{"compound": "Zn4 cluster on Ag(111)", "system": "lowest-energy structure found, unreacted with the surface", "method": "r2SCAN+rVV10", "remark": "this method missed its lab check", "Eb/n relative to isolated adatoms (positive = attractive) [eV]": 0.21, "energy to remove one atom from the cluster as an isolated adatom [eV]": 0.23, "formation energy per atom relative to the bulk metal [eV]": 0.40, "binding energy per atom relative to free atoms (positive = bound) [eV]": 1.29, "fragmentation energy into adsorbed clusters of 2 and 2 atoms [eV]": 0.55}
{"compound": "the reaction CH3OH* → CH2OH* + H* on Ir(111) precovered with 1.9 hfac per nm²", "system": "1.61 nm² cell, hfac: hexafluoroacetylacetonate", "method": "rev-vdW-DF2", "remark": "this method missed its lab check on clean surfaces' barriers; any barrier to entering the layer is left out", "transition-state level on the energy profile, with the gas-phase reactant as zero [eV]": 0.03}
{"compound": "fragmentation of surface-bound Ti(C₆H₆)₂ into surface-bound Ti(C₆H₆) and C₆H₆ on the Si-terminated (021) plane of C49-type TiSi₂ (a shortest, b longest)", "method": "r2SCAN+rVV10//rev-vdW-DF2", "remark": "this method puts whole depositions too far uphill", "reaction energy with each species adsorbed separately [eV]": -2.24}
{"compound": "m-hafnium(IV) oxide", "system": "carbon–strontium complex (C_O–Sr_Hf), charge +2, on the O site with 3 Hf at 2.04 to 2.14 Å, atom: C with 2 O at 1.30 to 1.35 Å and 2 Hf at 2.38 to 2.58 Å, part of the defect", "method": "r2SCAN ΔSCF", "remark": "such values missed their lab check", "initial-state C 1s binding-energy shift with respect to the C interstitial with charge +4 [eV]": -3.15}